Calculated properties

[AM05] Nb2Ta3TiC6 [P3m1]: near-Fermi-level density of states (DOS, window half-width ≈ 0.4 eV) = 0.321 states/eV per atom
[r²SCAN] InRh2Nb2 [I4/mmm]: near-Fermi-level density of states (DOS, window half-width ≈ 0.4 eV) = 0.804 states/eV per atom, maximum zone-centre vibrational frequency of the computational cell = 248.3 cm-1
[r²SCAN] AgAu2O2 [C2/m]: near-Fermi-level density of states (DOS, window half-width ≈ 0.4 eV) = 0.379 states/eV per atom, maximum zone-centre vibrational frequency of the computational cell = 597.1 cm-1, ΔE_mix vs. R-3m Au3O2 and R-3m Ag3O2 = -45.35 meV/atom
[r²SCAN] AuMoTa [Cmmm]: near-Fermi-level density of states (DOS, window half-width ≈ 0.4 eV) = 0.619 states/eV per atom, maximum zone-centre vibrational frequency of the computational cell = 237.8 cm-1
[HSE12s] TaGeAs [P3_212]: near-Fermi-level density of states (DOS, window half-width ≈ 0.4 eV) = 0.360 states/eV per atom, arithmetic mean of the Voigt and Reuss shear moduli = 87.34 GPa, Hill Young's modulus E_H = 222.4 GPa, maximum zone-centre vibrational frequency of the computational cell = 244.4 cm-1, isotropic Poisson ratio (VRH) = 0.273, polycrystalline longitudinal elastic wave velocity v_l = 4.993 km/s
[r²SCAN] ordered Nb0.5Ta0.5Al5 [P312]: near-Fermi-level density of states (DOS, window half-width ≈ 0.4 eV) = 0.514 states/eV per atom
[PBEsol] ZnAlCu2Mg8 [P422], +1% [001] uniaxial strain: near-Fermi-level density of states (DOS, window half-width ≈ 0.4 eV) = 0.365 states/eV per atom, ΔE vs. the undeformed cell = 0.442 meV/atom, axial stress under uniaxial loading (tensile positive) = 0.888 GPa
[HSE06] BiZrZn [P4/nmm]: near-Fermi-level density of states (DOS, window half-width ≈ 0.4 eV) = 0.387 states/eV per atom
[r²SCAN] GaIn2Y6P3 [C2/m], under biaxial strain of -0.5% in the (010) plane: near-Fermi-level density of states (DOS, window half-width ≈ 0.4 eV) = 0.439 states/eV per atom, ΔE vs. the undeformed cell = 0.507 meV/atom, half-trace of the in-plane stress tensor (compression negative) = -0.649 GPa
[r²SCAN] NiMo2FeTa2 [C2/m]: near-Fermi-level density of states (DOS, window half-width ≈ 0.4 eV) = 0.948 states/eV per atom, maximum zone-centre vibrational frequency of the computational cell = 336.4 cm-1, ΔE_mix vs. R-3m Ta2Fe3Ni and R-3m Ta2Mo3Ni = 62.12 meV/atom
[PBEsol] BaInAu2Zn2 [C2/m]: near-Fermi-level density of states (DOS, window half-width ≈ 0.4 eV) = 0.438 states/eV per atom, maximum zone-centre vibrational frequency of the computational cell = 180.5 cm-1
[WC] Ru2MoTi3 [P4/mmm]: near-Fermi-level density of states (DOS, window half-width ≈ 0.4 eV) = 0.685 states/eV per atom
[r²SCAN+rVV10] ordered NbSi0.75Ge0.25Se [I-42m]: near-Fermi-level density of states (DOS, window half-width ≈ 0.4 eV) = 0.410 states/eV per atom
[LDA] Ru2PtAl3 [P2/m]: near-Fermi-level density of states (DOS, window half-width ≈ 0.4 eV) = 0.369 states/eV per atom
[r²SCAN+D3(BJ)] Ga7MgSr2 [C222]: near-Fermi-level density of states (DOS, window half-width ≈ 0.4 eV) = 0.258 states/eV per atom
[r²SCAN] NiCuO2 [Pmmm]: near-Fermi-level density of states (DOS, window half-width ≈ 0.4 eV) = 0.302 states/eV per atom, spin polarisation of the electronic states near the Fermi level = -35.49 %, max. atomic spin moment m_s = 1.602 μB
[HSE06] Rh3Ta [R-3m]: near-Fermi-level density of states (DOS, window half-width ≈ 0.4 eV) = 0.362 states/eV per atom
[r²SCAN+rVV10] InRh2Mn [R-3m]: near-Fermi-level density of states (DOS, window half-width ≈ 0.4 eV) = 0.438 states/eV per atom, max. atomic spin moment m_s = 4.124 μB
[LDA (VWN)] BiY6O12 [R-3]: near-Fermi-level density of states (DOS, window half-width ≈ 0.4 eV) = 0.577 states/eV per atom
[r²SCAN] ScTiP [P4/nmm]: near-Fermi-level density of states (DOS, window half-width ≈ 0.4 eV) = 0.744 states/eV per atom
[HSE06] Sn3Pt3La2Ba [R32]: near-Fermi-level density of states (DOS, window half-width ≈ 0.4 eV) = 0.487 states/eV per atom, maximum zone-centre vibrational frequency of the computational cell = 183.8 cm-1
[HSE06] Al2Pt2AgLa [Cccm] (remark: doubtful): near-Fermi-level density of states (DOS, window half-width ≈ 0.4 eV) = 0.430 states/eV per atom
[r²SCAN] Ca2Y4Pt5Au [I4/mmm]: near-Fermi-level density of states (DOS, window half-width ≈ 0.4 eV) = 0.496 states/eV per atom, ΔE_mix vs. P4/mmm CaY2Au3 and P4/mmm CaY2Pt3 = 8.442 meV/atom
[HSE06] ordered MoS0.4Se1.2Te0.4 [P3m1], fixed Hf5S2Se6Te2 cell: near-Fermi-level density of states (DOS, window half-width ≈ 0.4 eV) = 0.470 states/eV per atom, spin polarisation of the electronic states near the Fermi level = 70.10 %, max. atomic spin moment m_s = 2.184 μB